Calculated properties

Na5TlS4 (P21212) by r²SCAN => magnetic moment 0.00 μ_B/atom